First-principles data

As2SO (P-1) by HSE06+D3(BJ) (remark: doubtful: the cell and its end members may not have kept one structure) => E$_{mix}$ (ref. AsS and AsO, both C2/m) 32.56 meV atom⁻¹